{"formula": "SrF₂", "sg": "Fm3̄m", "case": "mode I cleavage on (110), fluorite-type structure, cut between atomic planes 2.05 Å apart, with Sr and F outermost on both sides", "xc": "r²SCAN", "unrelaxed separation energy at an opening displacement of 0.15 Å [J m-2]": 0.049, "unrelaxed separation energy at an opening displacement of 0.3 Å [J m-2]": 0.161, "unrelaxed separation energy at an opening displacement of 0.45 Å [J m-2]": 0.304, "unrelaxed separation energy at an opening displacement of 0.52 Å [J m-2]": 0.374, "unrelaxed separation energy at an opening displacement of 0.6 Å [J m-2]": 0.454, "unrelaxed separation energy at an opening displacement of 0.8 Å [J m-2]": 0.644}
{"formula": "bare α-Al2O3(0001)", "case": "ordered monolayer of the thiol C7H8S (R-SH → RS* + H*, R = benzyl, H* on a surface anion), 3.41 molecules per nm², 2 per cell", "xc": "rev-vdW-DF2", "remark": "this kind of calculation missed its lab check; such changes were mostly too negative", "surface-dipole contribution to the work function change on coating (vacuum-level step, no band bending) [eV]": -0.09}
{"formula": "(0001) face of beta-Si₃N₄ carrying 6.0 NH₂ and 6.0 NH groups per square nanometer", "case": "etch step (*N)2(*NH)SiF + HF(g) → (*N)2SiF2···*NH2 (HF adding across the Si-N back bond (to *NH); biaxially strained by +2%), 1.56 nm² cell", "xc": "HSE06-D3(BJ)//r²SCAN+rVV10", "remark": "not checked against measurements", "adsorption energy of the pre-reaction complex (negative if exothermic) [eV]": -0.72}
{"formula": "Nb3 cluster adsorbed on monolayer MoTe₂", "case": "lowest form found, unreacted with the surface", "xc": "r²SCAN+rVV10", "remark": "this method missed its lab check; rests on an intact structure that is metastable against reacting with the surface", "binding energy per atom relative to isolated adatoms (positive = bound) [eV]": 1.45, "E_detach (one atom to an isolated adatom) [eV]": 2.85}